DFT results

rev-vdW-DF2 predicts that orthorhombic mercuric oxide (-1.5% uniaxial strain parallel to [100]) has a CBM effective mass of 1.00 mₑ.